- CuZnGeSi2As5 (space group P1): DFT-HSE06 calculated energy gap 1.12 eV
- La4Ga3 (space group I-43d): DFT-r2SCAN volume per atom 29.6 Å³/atom
- AlOCl (space group Pca21): DFT-HSE06 calculated energy gap 5.63 eV
- Bi2(IO3)3(IO4) (space group P212121): DFT-r2SCAN formation energy from the elements -0.61 eV/atom
- Sb2OF4 (space group Imm2): DFT-HSE06 calculated energy gap 5.52 eV
- CaCl (space group P4/nmm): DFT-r2SCAN volume per atom 33.7 Å³/atom
- LaCu6P2 (space group P4/mmm): PBEsol, quasi-harmonic to first order average linear thermal expansion coefficient at room temperature (PBEsol) 14.7 10⁻⁶/K, mean linear CTE (300–1000 K, PBEsol) 15.5 10⁻⁶/K, average Grüneisen parameter at room temperature (PBEsol) 1.85, PBEsol temperature derivative of pressure at constant volume at room temperature 5.09 MPa/K
- CaBN (space group Cmcm): DFT-PBEsol ω_log 37.2 meV, London penetration depth λL in the clean limit 64 nm, clean-limit coherence length 1406 nm, electron–phonon coupling constant times mean square phonon energy 946 meV²
- CsCdP (space group P4/nmm): DFT-HSE06 calculated energy gap 1.07 eV
- LiMoF4 (space group Cmmm): r²SCAN+U (remark: the magnetic order is undecided) total magnetic moment per atom 0.50 μB/atom
- ThNI (space group P4/nmm): r²SCAN+D4 (remark: without LO-TO splitting) highest-frequency Γ mode without LO–TO splitting 573 cm⁻¹
- Sr2HgO2Cl2 (space group C2/m): DFT-r2SCAN static dielectric constant ε0 16.5
- BaH2S2 (space group R-3m): DFT (LDA) 1/α at 30.4 nm (TDDFT) 133.8 nm, 1/α at 58.4 nm (TDDFT) 9.9 nm, R(30.4 nm) from TDDFT 0.32 %, R(58.4 nm) from TDDFT 11.8 %, attenuation length at λ = 30.4 nm normalized to its value at λ = 58.4 nm 13.5
- LaAlGeSe4 (space group Ama2): DFT-r2SCAN calculated energy gap 1.90 eV
- InGaO3 II: r²SCAN, averaged at 300 K avg. mh* 2.61 m_0
- LaAgO2 (space group R-3m): DFT-r2SCAN calculated smallest valence-to-conduction band separation at the same k-point 3.46 eV
- ScCuH (space group P4/nmm): DFT-PBEsol density 5.18 g/cm3, DOS at the Fermi level 0.35 per eV per atom
- ScAuSi (space group P-6m2), element: Au: r²SCAN, harmonic single-axis r.m.s. atomic displacement √⟨u²⟩ of Au at T = 298 K (r2SCAN meta-GGA) 0.075 Å
- BaAl2Te4 (space group P4/nbm): r²SCAN+rVV10 pressure dependence of the mean index of refraction d⟨n⟩/dP 47.78 10⁻³ per GPa, stress-optical constant C_max 30.26 per TPa, maximum acousto-optical figure of merit n⁶p²/(ρv³) for longitudinal sound waves 77.96 10⁻¹⁵ s³/kg, maximum Brillouin figure of merit n⁷p²/(ρv) 1612 10⁻⁹ m² s/kg
- Sr2Mg2Zn (space group Immm): r²SCAN, for the best-conducting or the mean polarisation lowest plasmon energy (best-conducting or mean polarization) 9.41 eV
- Be2VO3F3 (space group C2): DFT-r2SCAN (remark: without LO-TO splitting) highest-frequency Γ mode without LO–TO splitting 1049 cm⁻¹
- Tl2HgGaTe5 (space group Imm2): r²SCAN+rVV10 volume per atom 33.1 Å³/atom
- Fe8N (space group I4/mmm): DFT-PBE total magnetic moment per atom 2.13 μB/atom [observed: saturation moment per atom 2.49 μB (α″, at unit-cell volume 205.8 A3)]
- SrIrH7 (space group P212121): r²SCAN+rVV10 density 5.58 g/cm3, energy above the convex hull of competing phases -17 meV per atom, atomization energy per atom 3.31 eV/atom